diffusion of the substitutional Ta–Ni-vacancy pair along the Σ3 (111)[1-10] STGB of CsCl-type NiAl
functional: RPBE
remark: not checked against measurements; the defect's lowest form includes an antisite, and might come apart
defect segregation energy, E_seg, from the NiAl bulk to the boundary (negative for attraction): -1.33 eV